Crystal & Space group & Case & Functional & Remark & Result & expt. \\
\hline
L12-ordered Fe3Pt & - & (110) in-plane biaxial strain of -1.2% & DFT-r2SCAN & - & magnetization M 2.33 Bohr magnetons per atom & unstrained Fe3Pt (Cu3Au (L1_2) type, ordered, Pm-3m): saturation moment per atom 2.2 μB (extrapolated to 0 K, magnetization) \\
hexagonal Cu2SiSr & P63/mmc & - & DFT-r2SCAN & - & average volume per atom 19.5 A^3/atom & - \\
L21 AlNbRu2 & - & uniaxial strain ∥ [001]: +0.8% & WC & - & D(E) averaged from about 0.2 eV below to about 0.2 eV above E_F 0.077 states/eV per atom & - \\
tetragonal Au2NiPdSb8 & I4/mmm & - & DFT-r2SCAN & without LO-TO splitting & highest phonon wavenumber at q = 0 (without LO–TO splitting) 138 cm-1 & - \\
hexagonal In2IrMg4Pd & P-6m2 & - & DFT-r2SCAN & - & average volume per atom 19.5 A^3/atom & - \\
orthorhombic AgPt3 & Pmmm & - & DFT-HSE06 & doubtful: it includes the strain energy of another functional's geometry & formation enthalpy 0.01 eV/atom & - \\
Cd4ZnS3Se2 & Imm2 & - & DFT-r2SCAN & - & formation enthalpy -0.81 eV/atom & - \\
monoclinic GeS2Sr & Pm & - & DFT-PBEsol & - & formation enthalpy -1.26 eV/atom & - \\